Calculated properties

Task: estimate the DFT (PBEsol) result for the (0001) surface of IrCo2Al4 [R-3m] (12.9 Å film).
Answer: density of states within about 0.2 eV of the Fermi level 0.594 states/eV per atom

Task: estimate the r2SCAN meta-GGA result for a neutral missing Te atom (VTe) (4-fold site) in Sc3Te4 [Cmmm, No. 65] (28-atom supercell).
Answer: density of states within about 0.4 eV of the Fermi level 0.538 states/eV per atom

Q: What does r2SCAN meta-GGA give for In7Au2Sr3(100) [C2/m, No. 12] (film thickness 5.0 Å)?
A: The surface energy is 0.62 J/m2.

Q: What does DFT (PBEsol) give for GaMnB(110) [Cmmm, No. 65] (film thickness 8.3 Å)?
A: The density of states within about 0.2 eV of the Fermi level is 0.345 states/eV per atom, the spin polarisation near the Fermi level is 23.10 % and the largest spin moment on one atom is 2.307 μB.

Q: What does DFT (PBEsol) give for ZnAg2F5(001) [Cmcm, No. 63] (film thickness 5.3 Å)?
A: The work function is 6.53 eV.

Task: estimate the r2SCAN meta-GGA result for SrTeF6(100) [C2/m, No. 12] (film thickness 8.9 Å).
Answer: electron affinity 2.20 eV

Q: What does r2SCAN+SOC give for Pd4Ti(001) [I4/m, No. 87] (film thickness 3.8 Å)?
A: The density of states within about 0.2 eV of the Fermi level is 0.848 states/eV per atom.

Q: What does optB88-vdW give for substitutional Hf on the W site (HfW) in Ru2W [C2/c, No. 15] (sublattice concentration 1/16)?
A: The density of states within about 0.4 eV of the Fermi level is 0.809 states/eV per atom.

Q: What does r2SCAN+rVV10 give for MnInF3(100) [C2/m, No. 12] (film thickness 21.6 Å) (remark: not the ground state)?
A: The largest spin moment on one atom is 4.362 μB.

Q: What does WC give for TiZrCu6Li2Te8 [F-43m, No. 216]?
A: The mean electron mass is 1.35 m_e.

Q: What does r2SCAN meta-GGA give for Au substituting for Mg in ilmenite-type MgGeO3 [R-3] (1 in 8)?
A: The net spin moment of the cell is 1 μB and the largest spin moment on one atom is 0.500 μB.

Task: estimate the MVS result for Pd3MgO6 [Cmmm, No. 65].
Answer: computed widest gap near the Fermi level 0.402 eV and computed gap between filled and empty levels 0.402 eV

Q: What does DFT-LDA give for Al2VTi(110) [P4/mmm, No. 123] (film thickness 3.8 Å)?
A: The density of states within about 0.2 eV of the Fermi level is 1.028 states/eV per atom, the spin polarisation near the Fermi level is -39.21 % and the largest spin moment on one atom is 0.535 μB.

Q: What does v2-sregTM give for Pd6Ca2Sb(110) [C2/m, No. 12] (film thickness 9.7 Å)?
A: The density of states within about 0.2 eV of the Fermi level is 0.482 states/eV per atom.

Q: What does r2SCAN+rVV10 give for substitutional Ni on the Cr site (NiCr) in RhCr2 [Fd-3m, No. 227] (sublattice concentration 1/16)?
A: The substitution energy is 0.22 eV.

Task: estimate the EV93 result for PbCoNb [F-43m, No. 216].
Answer: mean electron mass 1.35 m_e

Task: estimate the r2SCAN meta-GGA result for Ga3MgCa [I-4m2, No. 119].
Answer: lattice constant a 4.257 Å, lattice constant c 11.38 Å, density 4.407 g/cm³, mean distance to the nearest neighbour 2.703 Å and shortest distance between two atoms 2.459 Å

Q: What does r2SCAN meta-GGA give for the (110) surface of CuMoO4 [Cmcm] (9.6 Å film)?
A: The ionization energy is 5.36 eV.

Task: estimate the B3PW91 result for Zn3Ba4F14 [P-62m, No. 189].
Answer: computed band gap 7.55 eV

Q: What does r2SCAN+D3(BJ) give for a sheet of BiSbTe3 [R3m] (2 layers)?
A: The cleavage energy is 0.33 J/m2.

Task: estimate the HSE06 hybrid DFT result for Mo3WTa2N4(110) [P4mm, No. 99] (film thickness 4.2 Å).
Answer: work function 3.32 eV

Task: estimate the HISS result for the (10-11) surface of Fe3AlGe [R-3m] (4.2 Å film) (remark: doubtful).
Answer: work function 4.34 eV

Q: What does r2SCAN meta-GGA give for La6CO5 [C2/m, No. 12]?
A: The lattice constant a is 6.379 Å, the lattice constant b is 11.06 Å and the lattice constant c is 6.393 Å.

Task: estimate the DFT (PBEsol) result for Ag5Pt3(110) [P4/mmm, No. 123] (film thickness 7.9 Å).
Answer: work function 4.77 eV